Task: estimate the RPBE//rev-vdW-DF2 result for the reaction chain-C6* → 2 CCC* on Al/Rh-terminated RhAl(110) (chain-C6: a chain of bare carbon atoms) (remark: a much lower path may exist).
Answer: reaction barrier measured from the adsorbed reactant 2.40 eV

Q: What does r2SCAN+rVV10//rev-vdW-DF2 give for dissociation of adsorbed CN into C* and N* on Ru(0001) (remark: the same calculation in rev-vdW-DF2 missed its lab check; the barrier may be too low, as DFT didn't follow the whole path)?
A: The reaction barrier measured from the adsorbed reactant is 1.47 eV.

Task: estimate the optB88-vdW//rev-vdW-DF2 result for SiCl₂F_ads → SiClF_ads + Cl_ads on silicon-terminated tetragonal WSi₂(112) (remark: the same calculation in rev-vdW-DF2 missed its lab check; the saddle has no imaginary mode on a rigid slab; the surface itself rearranges).
Answer: reaction barrier measured from the adsorbed reactant 0.24 eV

Q: What does r2SCAN+rVV10//rev-vdW-DF2 give for the MoSi₂(101̄1) surface reaction Mo(OH)Cl₄* → MoOCl₄* + H* (hexagonal crystal structure, Si-terminated slab) (remark: the same calculation in rev-vdW-DF2 missed its lab check; the surface itself rearranges)?
A: The reaction barrier measured from the adsorbed reactant is 1.03 eV.

Q: What does r2SCAN+rVV10//rev-vdW-DF2 give for the reaction AlCl3* → AlCl2* + Cl* on Al/Ni-terminated NiAl(110) precovered with 12.8 Al per nm² (0.94 nm² cell) (remark: the same calculation in rev-vdW-DF2 missed its lab check on clean surfaces' barriers; the barrier may be too high, as the path starts above the reactants' lowest state; the surface itself rearranges)?
A: The reaction barrier measured from the adsorbed reactant is 0.49 eV, the ETS − E(gas-phase reactant) is -1.16 eV and the transition-state destabilisation relative to the clean surface, both energies referenced to the gas (positive = less stable) is 0.36 eV.

Q: What does RPBE//rev-vdW-DF2 give for the surface reaction MoO₃_ads → MoO₂_ads + O_ads on single-crystal Mo(111)?
A: The reaction barrier measured from the adsorbed reactant is 0.93 eV and the ETS − E(gas-phase reactant) is -5.63 eV.

Q: What does r2SCAN+rVV10//rev-vdW-DF2 give for the surface reaction HCO_ads → CH_ads + O_ads on single-crystal Ir(111) (remark: the same calculation in rev-vdW-DF2 missed its lab check)?
A: The reaction barrier measured from the adsorbed reactant is 1.48 eV.

Q: What does optB88-vdW//rev-vdW-DF2 give for the reaction Al(acac)Cl2* → Al(acac)Cl* + Cl* on Al/Ir-terminated IrAl(110) (acac: acetylacetonate) (remark: the same calculation in rev-vdW-DF2 missed its lab check)?
A: The reaction barrier measured from the adsorbed reactant is 0.40 eV and the ETS − E(gas-phase reactant) is -1.38 eV.

Task: estimate the r2SCAN+rVV10//rev-vdW-DF2 result for the reaction COH* → OH* + C* on Si-terminated C54-TiSi2(111) (remark: the same calculation in rev-vdW-DF2 missed its lab check).
Answer: reaction barrier measured from the adsorbed reactant 0.27 eV

Q: What does RPBE//rev-vdW-DF2 give for the surface reaction CF₃C(O)₂CHC(O)O_ads → CF₃C(O)₂CHCO_ads + O_ads on single-crystal Cu(111)?
A: The reaction barrier measured from the adsorbed reactant is 0.66 eV.

Task: estimate the RPBE//rev-vdW-DF2 result for the reaction CH2C* → CH2* + C* on Si-terminated NbSi2(10-12).
Answer: reaction barrier measured from the adsorbed reactant 1.23 eV

Q: What does RPBE//rev-vdW-DF2 give for the elementary step CHCHCHC(C)CH* → CHCHCH* + CHCC* on Ni-terminated δ-phase Ni₂Si(100) (b < a < c setting)?
A: The reaction barrier measured from the adsorbed reactant is 1.57 eV.

Q: What does rev-vdW-DF2 give for the surface reaction CH₃C(CH₂)(CH₃)NH₂_ads → CH₃C(CH)(CH₃)NH₂_ads + H_ads on single-crystal Rh(111) (remark: this method missed its lab check)?
A: The reaction barrier measured from the adsorbed reactant is 0.33 eV.

Q: What does optB88-vdW//rev-vdW-DF2 give for the reaction CHNH2* → CNH2* + H* on Mo/N-terminated β-Mo2N(001) (remark: the same calculation in rev-vdW-DF2 missed its lab check)?
A: The reaction barrier measured from the adsorbed reactant is 0.31 eV.

Q: What does r2SCAN+rVV10//rev-vdW-DF2 give for TaSi₂(101̄2), Si-terminated: cyclo[CCCHCHCH]* → CCHCHCHC* (remark: the same calculation in rev-vdW-DF2 missed its lab check; the surface itself rearranges)?
A: The reaction barrier measured from the adsorbed reactant is 1.41 eV.

Task: estimate the r2SCAN+rVV10//rev-vdW-DF2 result for splitting of chemisorbed CH₃CH(CH₃)NCCH₂ into adsorbed CH₃C(CH₃)NCCH₂ and a hydrogen adatom on Si-terminated NiSi₂(111) (remark: the same calculation in rev-vdW-DF2 missed its lab check).
Answer: reaction barrier measured from the adsorbed reactant 0.91 eV and ETS − E(gas-phase reactant) -1.56 eV

Task: estimate the rev-vdW-DF2 result for breakdown of CH₃N(CH₂)CH₂ already adsorbed on Al/Sc-terminated Al₃Sc(111) into CH₃NCH₂* and CH₂* (remark: this method missed its lab check).
Answer: reaction barrier measured from the adsorbed reactant 1.21 eV

Task: estimate the rev-vdW-DF2 result for Al(CH₃CH(CH₂)CH₃)I* → AlI* + CH₃CH(CH₂)CH₃* on the Al-terminated γ-TiAl(110) surface (remark: this method missed its lab check).
Answer: reaction barrier measured from the adsorbed reactant 0.45 eV

Task: estimate the r2SCAN+rVV10//rev-vdW-DF2 result for the surface reaction CH₃CH₂OH_ads → CH₃CHOH_ads + H_ads on single-crystal Co(0001) (remark: the same calculation in rev-vdW-DF2 missed its lab check).
Answer: reaction barrier measured from the adsorbed reactant 0.90 eV and ETS − E(gas-phase reactant) 0.12 eV

Task: estimate the optB88-vdW//rev-vdW-DF2 result for the reaction CCN* → CN* + C* on Si-terminated MnP-type RhSi(011) (axes b < a < c) (remark: the same calculation in rev-vdW-DF2 missed its lab check).
Answer: reaction barrier measured from the adsorbed reactant 1.91 eV

Task: estimate the r2SCAN+rVV10//rev-vdW-DF2 result for splitting of chemisorbed SiHI₃ into adsorbed SiHI₂ and an iodine adatom on Si-terminated Mo₃Si(110) (remark: the same calculation in rev-vdW-DF2 missed its lab check; it probably has a faster way to split).
Answer: reaction barrier measured from the adsorbed reactant 0.30 eV and ETS − E(gas-phase reactant) -1.92 eV

Task: estimate the r2SCAN+rVV10//rev-vdW-DF2 result for the dissociation of adsorbed CH₃NH into adsorbed CH₂NH and H on the Si/Ti-terminated Ti₅Si₃(0001) surface (remark: the same calculation in rev-vdW-DF2 missed its lab check; run without spin, with rev-vdW-DF2's change with spin added; the program warned about an electronic state).
Answer: reaction barrier measured from the adsorbed reactant 0.86 eV

Q: What does optB88-vdW//rev-vdW-DF2 give for the dissociation of adsorbed Ta(NH)Cl to adsorbed TaCl and NH on N-terminated ε-TaN(101̄1) (remark: the same calculation in rev-vdW-DF2 missed its lab check; the saddle has no imaginary mode on a rigid slab)?
A: The reaction barrier measured from the adsorbed reactant is 0.79 eV.

Task: estimate the r2SCAN+rVV10//rev-vdW-DF2 result for the reaction CH2NH* → CHNH* + H* on Si-terminated ZrSi2(021) (axes c < a < b) (remark: the same calculation in rev-vdW-DF2 missed its lab check).
Answer: reaction barrier measured from the adsorbed reactant 1.03 eV and ETS − E(gas-phase reactant) -1.12 eV

Q: What does rev-vdW-DF2 give for the reaction TiCpCl3* → Ti(cyclo[CCHCHCHCH])Cl3* + H* on Si-terminated TiSi(210) (axes b < c < a) (remark: this method missed its lab check; the barrier may be too low, as DFT didn't follow the whole path)?
A: The reaction barrier measured from the adsorbed reactant is 1.13 eV and the ETS − E(gas-phase reactant) is -0.95 eV.

Q: What does r2SCAN+rVV10//rev-vdW-DF2 give for the reaction Ir(acac)(CO)2* → Ir(acac)(CO)* + CO* on Si-terminated IrSi(011) (axes b < a < c) precovered with 6.4 Cl per nm² (1.57 nm² cell, acac: acetylacetonate) (remark: the same calculation in rev-vdW-DF2 missed its lab check on clean surfaces' barriers; the surface itself rearranges; the layer rearranges into a higher form than its reference, and a lower one may exist)?
A: The reaction barrier measured from the adsorbed reactant is 0.37 eV, the ETS − E(gas-phase reactant) is -1.28 eV and the transition-state destabilisation relative to the clean surface, both energies referenced to the gas (positive = less stable) is 1.44 eV.

Q: What does RPBE//rev-vdW-DF2 give for the dissociation of adsorbed CH₃CHCH into adsorbed CH₂CHCH and H on the Hf/N-terminated HfN(100) surface (remark: the program warned about an electronic state)?
A: The reaction barrier measured from the adsorbed reactant is 1.40 eV.

Q: What does optB88-vdW//rev-vdW-DF2 give for the reaction W((CH3)3CN)2(N(CH3)2)* → W((CH3)3CN)2* + N(CH3)2* on W(110) (remark: the same calculation in rev-vdW-DF2 missed its lab check)?
A: The reaction barrier measured from the adsorbed reactant is 1.00 eV.

Task: estimate the r2SCAN+rVV10//rev-vdW-DF2 result for Al(CH₃)₃Cl* → Al(CH₃)₂Cl* + CH₃* on Al-terminated RuAl(100) (remark: the same calculation in rev-vdW-DF2 missed its lab check; an adsorbate has partly split; only an estimate, as no saddle converged).
Answer: reaction barrier measured from the adsorbed reactant 0.50 eV

Task: estimate the optB88-vdW//rev-vdW-DF2 result for the surface reaction CH₃N(C)CH₂_ads → CH₃N(C)CH_ads + H_ads on single-crystal Ni(111) (remark: the same calculation in rev-vdW-DF2 missed its lab check).
Answer: reaction barrier measured from the adsorbed reactant 0.83 eV

Q: What does optB88-vdW//rev-vdW-DF2 give for the reaction Co(CH3N(CH2)CH2CH2N(CH3)CH3)* → Co* + CH3N(CH2)CH2CH2N(CH3)CH3* on Si-terminated CoSi2(111) (remark: the same calculation in rev-vdW-DF2 missed its lab check)?
A: The reaction barrier measured from the adsorbed reactant is 0.92 eV.

Q: What does r2SCAN+rVV10//rev-vdW-DF2 give for the P2(a) → 2 P(a) step on an Al₃Ti(110) slab with Al termination (remark: the same calculation in rev-vdW-DF2 missed its lab check)?
A: The reaction barrier measured from the adsorbed reactant is 0.45 eV.